{"formula": "bare monoclinic HfO2(-111)", "case": "one impact of a neutral 25 eV H atom, incident along the normal, aimed at a point 0.1 Å from the highest Hf atom, on a line that passes 1.69 Å from O at the top and 0.10 Å from Hf 0.9 Å below the top, slab at 0 K", "xc": "PBEsol molecular dynamics", "remark": "not checked against measurements; one trajectory, not a mean", "kinetic energy of the scattered H [eV]": 24.47, "H energy retention on reflection [%]": 97.9}